DFT results

Task: estimate the r2SCAN+rVV10 result for atomic F adsorbed on fluorinated bixbyite In2O3(111), with 10.1 F per nm² (coverage 0.56 per nm²) (remark: the gap nearly closes, so it's sensitive to the cell and method; one of several forms of this termination; a bond of the surface opens).
Answer: net charge of the adsorbed species by Bader partitioning -0.74 e, ΔE<sub>vac</sub> on adsorption 0.02 eV and unsigned net spin moment of the adsorbate by Hirshfeld population analysis 0.00 μB

Task: estimate the r2SCAN meta-GGA result for an In atom (bonded to 5 O; 2.72 Å from the defect) at interstitial H (charge -1; as a hydroxyl; nearest metals In at 2.5 Å, In at 2.7 Å, In at 2.7 Å, In at 2.7 Å and In at 2.8 Å) in amorphous oxide of In and Ga in the atomic ratio 3:1 (remark: not checked against measurements; a learned potential made the glass; it may ionize in a larger cell; metals trap two of the electrons, and in HSE06 such forms are almost never as stable as charge +1; without the cell's charged background, about 0.2 eV higher per unit of positive charge; with the core hole its sign may differ).
Answer: initial-state In 1s core-level binding energy shift relative to the In average in the defect-free film -0.03 eV and ΔE<sub>B</sub>(In 1s, initial state) with respect to the same site in the defect-free cell 0.24 eV

Task: estimate the PBEsol ΔSCF on r2SCAN geometries result for interstitial C in beta-Ga2O3 (C2/m) (charge +4, atom: Ga with 6 O at 1.84 to 2.36 Å, 2.6 Å from the defect) (remark: such values missed their lab check, which had only other elements).
Answer: Ga 2p XPS chemical shift vs. the equivalent site in the defect-free crystal 2.21 eV and Ga 2p XPS chemical shift vs. the mean of all gallium sites in the defect-free crystal 2.14 eV

Task: estimate the harmonic transition-state theory on r2SCAN+rVV10//rev-vdW-DF2 result for the reaction Co(CH3CH(CH2)CH3)Cl* → CoCl* + CH3CH(CH2)CH3* on Al/Co-terminated CoAl(110) (remark: the same calculation in rev-vdW-DF2 missed its lab check on barriers; the energy of spin polarization is rev-vdW-DF2's; the program warned about an electronic state; may be too high, as its change with spin is borrowed; the slab's lower magnetic state isn't used).
Answer: log₁₀ of the forward rate constant k<sub>f</sub> (s⁻¹) at 200 °C 8.7, log₁₀ of the forward rate constant k<sub>f</sub> (s⁻¹) at 300 °C 9.7, log₁₀ of the forward rate constant k<sub>f</sub> (s⁻¹) at 400 °C 10.3 and common logarithm of the rate constant of the back reaction in s⁻¹ per site, at 300 °C and unit coverages 6.3

Q: What does HSE06 hybrid DFT give for a vacancy of O in Si2N2O (Cmc21) (charge -1, spin 1/2, about C1 symmetry, nucleus: Si with 3 N at 1.79 to 1.84 Å and 1 Si at 2.38 Å, with the most spin) (remark: the isotropic part lacks core polarization)?
A: The ²⁹Si isotropic hyperfine coupling constant is 14.9 MHz and the axial component b of the ²⁹Si hyperfine tensor (A∥ = a + 2b) is -19.6 MHz.

Q: What does PBEsol on r2SCAN geometries give for the CTB on (112) in Mo (molybdenum) (#229) (compressed by 3% perpendicular to the plane, with the work term for that constant stress included) (remark: not checked against measurements)?
A: The planar fault energy is 683 mJ/m².

Task: estimate the optB88-vdW//rev-vdW-DF2 result for adsorbed SiCl<sub>2</sub> on Ni–Si-terminated NiSi(010) (lattice constants ordered b < a < c) (remark: the same calculation in rev-vdW-DF2 missed its lab check).
Answer: adsorption energy ΔE<sub>ads</sub> (exothermic negative) -2.61 eV and formation energy (gas-phase references: HCl, SiH<sub>4</sub>, H<sub>2</sub>) -2.86 eV

Q: What does r2SCAN with semicore states give for an O atom (bonded to 2 Ga and 1 Zn at 1.86 to 1.98 Å) (the higher in coupling of 2 such) in a-InGaZnO (In:Ga:Zn = 1:3:2) (melt-quench model no. 4, without defects) (remark: such values missed their lab check; a learned potential made the glass)?
A: The ¹⁷O quadrupole coupling C_Q (eQV_zz/h) is 6.32 MHz.